Simulation summary

At the r2SCAN+U+rVV10 level, Cl5 Fr2 Mo1 O1 (space group I4mm) shows a mean Bader effective charge Q_B of Fr of 0.90 e, a mean Bader effective charge Q_B of Mo of 2.29 e, a mean Bader effective charge Q_B of O of -0.81 e and a mean Bader effective charge Q_B of Cl of -0.66 e.